formula; case; functional; Bader charge of Co (ground state) [e]; Bader charge of Co (with the core hole, counting its charge) [e]; local spin moment of Co (ground state) [μB]; local spin moment of Co (with the core hole) [μB]
pristine Co(0001); "surface Co atom (bonded to 9 Co, and to Zr of the adsorbate; 0.2 Å below the adsorbate-free surface's top heavy atom) beside intact adsorbed ZrCl4, coverage 1.19 per nm²"; r2SCAN on r2SCAN+rVV10 geometries; -0.44; -0.46; 1.31; 0.20